First-principles data

Compound, System, Functional, Remark, Result
"free-standing Hf0.5Zr0.5O2 slab (parent phase: tetragonal P42/nmc, orientation: (101), cation layers: 5)", "indices based on a 3.6 × 3.6 × 5.2 Å unit cell, layered Hf/Zr ordering, bare surfaces", r²SCAN+rVV10, not checked against measurements, surface energy γ (mean of both faces) 1.51 J/m^2; energy difference E − Em (m: bulk monoclinic P21/c phase) 519.0 meV per cation; bulk energy of the parent phase with respect to monoclinic P21/c bulk 94.9 meV per cation; magnitude of the vacuum-level step across the film 0.02 eV
unsupported 6-cation-layer ZrO2 (100) slab cleaved from the monoclinic P21/c phase, "pristine surfaces, ε_biaxial = +1.5%", LDA on r²SCAN+rVV10 geometries, not checked against measurements, "surface energy γ (mean of both faces, relative to the equally strained crystal) 1.76 J/m^2; E − E_bulk(monoclinic P21/c, unstrained) 562.2 meV per cation; energy of the bulk counterpart under the same strain above the strain-free bulk P21/c phase 40.0 meV per cation; magnitude of the vacuum-level step across the film 0.00 eV"
"substrate-free HfO2 film with a thickness of 8 cation layers, cut parallel to the (111) plane of the polar Pca21 crystal", "P ∥ c, F⁻(ads) on the P+ face and substitutional F_O on the P− face, 1 of each per 45 Å² cell", r²SCAN on r²SCAN+rVV10 geometries, not checked against measurements, "surface energy γ (mean of both faces, relative to the crystal and free HF and H2O at 0 K) 0.88 J/m^2; ΔE vs. bulk m-phase (P21/c) and free HF and H2O at 0 K 215.8 meV per cation; bulk energy of the parent phase with respect to monoclinic P21/c bulk 61.7 meV per cation; ΔE per added surface charge pair vs. the bare slab (HF consumed, H2O released, ΔE < 0 is favorable) -4.095 eV; vacuum level difference between the polar faces (positive minus negative) 0.86 eV"